First-principles data

PBEsol run on InP (indium(III) phosphide) (F-43m, No. 216), ordered alloy formed by replacing 1 out of every 8 P atoms with C, F-43m In8P7C cell, zero net charge, [111] tensile loading, transverse and shear stresses relaxed (remark: not checked against measurements; earlier instabilities weren't tested) finished: ideal tensile strength σ_ideal at the first Cauchy stress maximum = 12.1 GPa, engineering strain corresponding to the ideal tensile strength = 15.6 %, change in ideal tensile strength relative to the pure host = -3.7 %
CCSD(T)//ωB97X-D3(BJ) run on the gas-phase insertion WOCl4 + SiH2 → WO(SiH2Cl)Cl3 (remark: the same calculation in ωB97M-V missed its lab check on transition metals' reaction enthalpies) finished: H(products) − H(reactants) at 298 K = -247.2 kJ mol⁻¹
r2SCAN run on In-Ga-Zn oxide (amorphous, 10:1:1 metal atomic ratio), O atom (bonded to 3 In and 1 Ga; 3.17 Å from the defect) at an O vacancy (charge 0; the missing O was bonded to 4 In; nearest metals In at 1.7 Å, In at 2.3 Å, In at 2.6 Å, In at 2.7 Å and Ga at 3.4 Å) (remark: not checked against measurements; a learned potential made the glass; it may ionize in a larger cell; with the core hole its sign may differ) finished: initial-state O 1s binding energy relative to the average for oxygen in the defect-free film = 0.81 eV, O 1s binding energy shift without final-state effects, relative to the same atom in the absence of the defect = 0.12 eV
rev-vdW-DF2//r2SCAN+rVV10 run on SiMe3(OEt) adsorbed on bare Cu2O(111), associative (non-dissociative) adsorption at 0.81 nm⁻² (remark: not checked against measurements) finished: electronic adsorption energy ΔE_ads, exothermic negative = -1.05 eV
vdW-DF2 run on Hf(MeCp)2Me(OMe) adsorbed on Ru(0001), with a quarter layer of O in hcp hollows (2×2), coverage 0.57 per nm², reacted: split into HfC13H17O (on O) and CH3 (on Ru), 1 Hf-C bond opened (remark: not checked against measurements; other products may be lower) finished: ΔE_ads, reactive, from the gas phase (exothermic < 0) = -1.88 eV
r2SCAN+rVV10 run on β-Si3N4(0001) with surface densities of 6.0 nm⁻² for NH2 and 6.0 nm⁻² for NH, band of the antisymmetric N-H stretch of NH2 bonded to Mo (mixed with the antisymmetric N-H stretch of NH2 bonded to Si; one mode per cell) at the reacting site after the step N-MoF5* + NH3 → N-MoF4(NH2)* + HF (earlier: MoF6 binds at N-H and loses F as HF; one surface proton had also moved), supercell cross-section 1.5 nm² (remark: not checked against measurements; the product may have lower forms) finished: integrated IR absorption intensity per cell, polarised along the surface normal = 4.9 km/mol
HSE06 run on diffusion of the pair of substitutional As and a vacancy on Si sites along the Σ13 (510)[001] symmetric tilt grain boundary in diamond-cubic Si, q = 0 (remark: not checked against measurements; a lower path may exist) finished: migration activation energy Ea,m parallel to [1-50] = 2.68 eV, lowest activation energy for migration along the boundary minus that in the bulk = 1.51 eV, migration barrier in the easiest direction minus the bulk's, plus the segregation energy = 0.07 eV
rev-vdW-DF2//r2SCAN+rVV10 run on bare Mo(110) surface, reaction MoCl5 → MoCl5* (between the inhibitors) at a full inhibitor layer of 1-hexyne (bound by BuCCH → C6H9* + ½ H2; 5.9 per nm²), less one molecule per cell,, simulation cell cross-section 1.54 nm² (remark: not checked against measurements; the adsorbed precursor is ionized, so this holds only at about one per cell; the top may be a constrained point on the way into the layer) finished: barrier height measured from the adsorbed state = 0.80 eV
LAK on r2SCAN geometries run on amorphous InGaZnO4 quenched at 270 K/ps, In atom (bonded to 5 O and 1 H; to 6 O without the defect; 2.08 Å from the defect) at an O vacancy holding two H (charge 0; as two H on metals; the missing O was bonded to 2 In and 2 Zn; nearest metals Zn at 1.8 Å, Zn at 2.0 Å, In at 2.2 Å, Ga at 3.4 Å and Ga at 3.5 Å) (remark: such values missed their lab check, which had only other elements; a learned potential made the glass; includes a lasting rearrangement of the glass) finished: QCC C_Q for In-115 = 228 MHz
HSE06 on r2SCAN geometries run on InGaZnO4 (space group R3m) doped with 3.1×10²¹ cm⁻³ F on 6.25% of the O sites, crystal with Ga and Zn in separate layers, periodic array of neutral dopants, site beside 1 Ga and 3 Zn, at the undoped r2SCAN lattice, site symmetry 3m, no spin-orbit coupling (remark: not checked against measurements; another form is close in energy, and other methods may prefer it) finished: energy of the lowest VBM-derived level in the doped crystal relative to the undoped VBM = -0.897 eV, share of the valence-band-edge spectral weight in the lowest split level = 15 %, doping-induced shift of the second-lowest sublevel of the split valence band edge = -0.270 eV, spectral weight (SW) of the second lowest of the levels split from the top of the valence band = 58 %
PBEsol run on α-cristobalite SiO2(101) surface with 4.9 single silanol groups per nm², band of the Si-O stretch of OH bonded to Si (mixed with the bend of OH bonded to Si; motion of the slab's own bonds; 3 modes per cell) at the reacting site before the step Hf-O-H* + ZrCl4 → Hf-O-ZrCl3* + HCl (earlier: HfCl4 binds at O-H and loses Cl as HCl, then H2O replaces the grafted group's Cl with OH, releasing HCl (three times)), supercell cross-section 1.6 nm² (remark: not checked against measurements; rough, from few k-points) finished: sum of the two in-plane components of the infrared intensity per cell = 310 km/mol
harmonic transition-state theory on r2SCAN+rVV10//rev-vdW-DF2 run on the reaction Mo(HF)(NH)F3* → Mo(NH)F3* + HF* on Mo/N-terminated β-Mo2N(001) (remark: the same calculation in rev-vdW-DF2 missed its lab check on barriers) finished: log10 of the forward rate coefficient in s⁻¹ at 200 °C = 10.8, log10 of the forward rate coefficient in s⁻¹ at 300 °C = 11.1, log10 of the forward rate coefficient in s⁻¹ at 400 °C = 11.3, 300 °C reverse rate constant per site at unit coverages, log10(k/s⁻¹) = 10.1
r2SCAN+rVV10 run on a single Ag adatom on graphene (remark: this method missed its lab check on barriers) finished: adatom migration barrier for hopping in the most favourable direction = 0.002 eV
ωB97M-V//r2SCAN+rVV10 run on pristine NiO(100) surface, reaction Ni* + TiCl4(g) → [1 Ti in Ni's place, with 2 Cl adsorbed]* + NiCl2(g) at a top Ni atom (originally bonded to 5 O), 1.38 nm^2 surface supercell (remark: not checked against measurements) finished: ΔE_conv = -0.97 eV
HSE06 run on 4H-SiC (P63mc), Ga on C's site, 4H polytype, hexagonal (h) C site, charge -1 finished: d_Ga–Si (3 nearest Si) = 2.12 Å, Ga–Si stretching force constant for the 3 nearest Si neighbors = 18.2 eV/Å², Ga–Si distance (4th nearest Si atom) = 2.14 Å, bond-stretching force constant k between Ga and its 4th closest Si atom = 16.1 eV/Å²
PBEsol on r2SCAN+rVV10 geometries run on short-circuited TiN(111)/GaN(0001)/TiN(111) capacitor with a wurtzite film and N-terminated electrodes, film: 8 cation layers, single domain, electrodes: cubic (B1) TiN strained to film, interfaces: abrupt (remark: not checked against measurements; the electrode is strained by up to 6.6%; an electrode reconstructed; sensitive to the k-mesh) finished: out-of-plane electric field Ez inside the film (negative if antiparallel to P) = -0.6 MV/cm
rev-vdW-DF2 run on N_W defect in a free-standing WSi2N4 monolayer (remark: not checked against measurements) finished: formation energy when neutral (from N2 gas and bcc W) = 9.63 eV
r2SCAN run on amorphous GaZnO_x (Ga/Zn = 1/1), O atom (bonded to 1 Ga and 3 Zn; 3.88 Å from the defect) at interstitial H (charge -1; as H on metal; nearest metals Zn at 1.6 Å, Zn at 1.9 Å, Ga at 2.2 Å, Ga at 3.0 Å and Ga at 3.1 Å) (remark: such values missed their lab check; a learned potential made the glass; usually not the lowest form at this charge) finished: ¹⁷O QCC (C_Q) = -3.38 MHz, electric field gradient asymmetry parameter = 0.72
transition-state theory on rev-vdW-DF2//r2SCAN+rVV10 run on amorphous Al2O3 surface bearing 7.2 OH groups per nm², bis(cyclopentadienyl)dihydridomolybdenum adsorbed on a full inhibitor layer of acetic acid (bound by AcOH + OH* → C2H3O2* + H2O; 5.4 per nm²), A = 1.11 nm², P = 10 Pa (remark: not checked against measurements; one patch of a glass that a learned potential made; the reference layer relaxed to a lower form; the slab has a lower form; with estimated vibrations) finished: log10 of the fractional coverage of physisorbed or chemisorbed intact molecules in equilibrium with the gas at 250 °C, not counting reactions = -8.7
RPBE-D3//r2SCAN+rVV10 run on HNMe2 adsorbed on hydroxylated wurtzite ZnO(0001), with 5.6 bridging OH per nm², associative (non-dissociative) adsorption at 0.92 nm⁻² (remark: not checked against measurements; the slab has an unscreened polarization field; a bond of the surface opens) finished: electronic adsorption energy ΔE_ads, exothermic negative = -1.17 eV
rev-vdW-DF2 run on adsorbed SiH2Br on Si-terminated tetragonal MoSi2(112) (remark: this method missed its lab check; some starts fell apart, so it may be short-lived) finished: formation energy E_f with respect to gaseous SiH4, HBr and H2 = -1.70 eV
scalar-relativistic LDA run on two-atom system of uncharged P and Rh in free space, lowest-energy electronic solution found, head-on encounter, energy as ECM (remark: not checked against measurements) finished: minimum internuclear distance at a collision energy of 1 eV = 1.522 Å, minimum internuclear distance at a collision energy of 3 eV = 1.478 Å, minimum internuclear distance at a collision energy of 10 eV = 1.371 Å, minimum internuclear distance at a collision energy of 30 eV = 1.211 Å, minimum internuclear distance at a collision energy of 100 eV = 0.990 Å, minimum internuclear distance at a collision energy of 300 eV = 0.774 Å
ωB97M-V/SMD//B3LYP-D4 run on the second transition state in the aqueous cleavage of the Zn-O bond of Zn(OH)(H2O)2-OGa(OH)2(H2O) (a cluster model of an oxide of In, Ga, Zn or Sn, such as IGZO or ITO) by F⁻, 3 further explicit waters, etchant at 1 mol/L, a path on which the metal first binds the new group; at this point: Zn-O breaks finished: IAO atomic charge at the Zn centre = 1.56 e, leaving O atom charge (IAO) = -0.96 e
PBE0-D3(BJ) run on the gas-phase reaction [AlHMe2]2 → 2 AlHMe2 (remark: not checked against measurements) finished: Δ_dissH(298 K) = 153.6 kJ mol⁻¹, entropy change of the reaction at 298 K and 1 bar = 188 J/(mol K)
r2SCAN on r2SCAN+rVV10 geometries run on amorphous hydrogenated silicon carbide (a-SiC:H) containing 42 at.% hydrogen (Si40C44H60 model), reaction Si-H + HF → Si-F + H2 of one molecule with one Si-H bond, one representative 1.51 Å bond, attacked Si coordinated by 1 H and 3 C, leaving H by 1 Si (remark: the same calculation in r2SCAN+rVV10 missed its lab check on reaction energies; the glass is a bond-switching model) finished: reaction energy ΔE (from the isolated molecule and bare glass, byproduct released as gas, negative if favorable) = -1.36 eV
scalar-relativistic ωB97M-V run on an isolated pair of neutral N and O atoms, lowest electronic state found, head-on collision, by centre-of-mass energy (remark: not checked against measurements) finished: minimum internuclear distance at a collision energy of 1000 eV = 0.2327 Å, minimum internuclear distance at a collision energy of 3000 eV = 0.1281 Å
CCSD(T)//ωB97X-D3(BJ) run on splitting of a free ZrHCl2 molecule into neutral ZrHCl and Cl fragments (remark: not checked against measurements) finished: D_0 = 5.39 eV
harmonic transition-state theory on optB88-vdW//rev-vdW-DF2 run on SiH4_ads → SiH3_ads + H_ads on silicon-terminated Mo3Si(110) (remark: the same calculation in rev-vdW-DF2 missed its lab check on barriers) finished: log10 of the forward rate coefficient in s⁻¹ at 200 °C = 10.9, log10 of the forward rate coefficient in s⁻¹ at 300 °C = 11.4, log10 of the forward rate coefficient in s⁻¹ at 400 °C = 11.7, 300 °C reverse rate constant per site at unit coverages, log10(k/s⁻¹) = 13.1, log10 of the reactive sticking coefficient at 300 °C = 0.0
r2SCAN ΔSCF on r2SCAN+rVV10 geometries run on bare anatase-phase TiO2 (101) substrate, Cl atom (bonded to Ti of the surface) of the adsorbed product of the step MoO2Cl2 → MoO2Cl* + Cl*, adsorbed at an areal density of 0.86/nm² (remark: its lab check passed, but had no case like this; the product may have lower forms) finished: Cl 2p3/2 BE (vs. E_vac of the adsorbate-free surface, one-point calibration to experiment) = 203.15 eV
r2SCAN run on In-Ga-Zn oxide (amorphous, 1:1:2 metal atomic ratio), O atom (bonded to 2 In and 2 Zn; 3.44 Å from the defect) at interstitial H (charge +1; as a hydroxyl; nearest metals Zn at 2.4 Å, Zn at 2.6 Å, Zn at 2.9 Å, In at 2.9 Å and In at 3.4 Å) (remark: not checked against measurements; a learned potential made the glass; without the cell's charged background, about 0.2 eV higher per unit of positive charge; with the core hole its sign may differ) finished: initial-state O 1s binding energy relative to the average for oxygen in the defect-free film = 0.05 eV, O 1s binding energy shift without final-state effects, relative to the same atom in the absence of the defect = 0.18 eV
r2SCAN on r2SCAN+rVV10 geometries run on amorphous HfO2 bearing 6.7 OH groups per square nanometer, surface Hf atom (bonded to 6 O, and to N of the adsorbate; 3.2 Å below the adsorbate-free surface's top heavy atom) beside intact adsorbed trimethyl(pyrrolidino)silane, adsorbed at an areal density of 0.84/nm² (remark: one small patch, and a learned potential made the glass) finished: ground-state QTAIM charge of Hf = 2.62 e, q_Bader(Hf) with the core hole (hole charge included) = 2.75 e
RPBE on rescaled rev-vdW-DF2 geometries run on subsurface interstitial H under the Si-terminated CoSi2(111) surface, 2.0 H atoms/nm², most stable site 2.58 to 5.16 Å deep (remark: the same calculation in rev-vdW-DF2 missed its lab check on pure metals; the thin clean slab is slightly more stable with its upper planes slid) finished: incorporation energy of H with μ_H = ½ E(H2) (gas-phase molecule, negative if exothermic) = 0.98 eV, relative energy (on-surface hydrogen taken as zero) = 1.23 eV